fourth transition state in the aqueous cleavage of the Ti-O bond of Ti(OH)3-OSi(OH)3 (a cluster model of a silicate of Ti) by HF2⁻, 3 further explicit waters, etchant at 1 mol/L, a path on which the metal first binds the new group; at this point: Ti-O breaks by ωB97M-V/SMD//B3LYP-D4 → intrinsic atomic orbital charge on the central Ti 1.44 e, intrinsic atomic orbital charge on the leaving O -0.92 e
transition state in the aqueous cleavage of the Ti-N bond of Ti(NH2)3-NHTi(NH2)3 (a cluster model of a nitrogen-rich nitride of Ti) by acid hydrolysis with H3O⁺, 3 further explicit waters, etchant at 1 mol/L, hydrolysis; at this point: Ti-N breaks by ωB97M-V/SMD//B3LYP-D4 → intrinsic atomic orbital charge on the central Ti 1.37 e, intrinsic atomic orbital charge on the leaving N -1.03 e